Al4Te3S3 (Cm, #8) by r2SCAN => theoretical E_gap 2.79 eV
Ge2Bi2S5 (P-3m1, #164), under biaxial strain of +1.2% in the (0001) plane by rev-vdW-DF2 => lowest photon energy hν with α ≥ 10 μm⁻¹ 1.425 eV, reflectance (589 nm) 54.81 %, real part of the complex refractive index at 589 nm 5.926, extinction coefficient κ (λ = 589 nm) 2.117, real part of the complex refractive index at 193 nm 0.842, extinction coefficient κ (λ = 193 nm) 1.489
intermetallic TaRuCoGa (F-43m, #216), under biaxial strain of -2% in the (111) plane by r2SCAN => mean biaxial stress (tension positive) -9.053 GPa
C18H4I4N4S4 (P-1, #2) by HSE06+D3(BJ) => theoretical direct gap Eg,dir 2.198 eV, hole effective mass mh* harmonically averaged over directions 3.371 m0